Task: estimate the G₀W₀@r2SCAN (with r2SCAN's spin-orbit coupling added) result for In4 S1 Se3 [R3m].
Answer: calculated minimum direct band gap (G0W0+SOC) 1.50 eV and calculated ΔE$_g$ (direct minus fundamental, SOC-corrected G0W0) 0.00 eV